Simulation summary

[DFT-r2SCAN] V6OsBiSr4O22 [P1]: compression modulus = 83 GPa